{"compound": "rocksalt MgO", "system": "gallium diffusing interstitially, path: the lowest for long-range travel, charge +1", "method": "r2SCAN", "remark": "a rival form or path lies close; not checked against measurements", "migration barrier at a hydrostatic volume change of -1.5% [eV]": 1.400, "migration barrier at a hydrostatic volume change of +1.5% [eV]": 1.309, "migration barrier at -2% biaxial strain in the (001) plane in the most favourable orientation [eV]": 1.227, "migration barrier at +2% biaxial strain in the (001) plane in the most favourable orientation [eV]": 0.980, "migration barrier at -1% strain under uniaxial stress along [110] in the most favourable orientation [eV]": 1.379, "migration barrier at +1% strain under uniaxial stress along [110] in the most favourable orientation [eV]": 1.251}
{"compound": "β-N₄Si₃", "system": "gold diffusing interstitially, path: the lowest for long-range travel along one line, charge -1", "method": "r2SCAN", "remark": "not checked against measurements", "migration barrier at a hydrostatic volume change of -1.5% [eV]": 0.212, "migration barrier at a hydrostatic volume change of +1.5% [eV]": 0.225, "migration barrier at -2% biaxial strain in the (001) plane [eV]": 0.232, "migration barrier at +2% biaxial strain in the (001) plane [eV]": 0.198, "migration barrier at -1% strain under uniaxial stress along [100] [eV]": 0.227, "migration barrier at +1% strain under uniaxial stress along [100] [eV]": 0.223}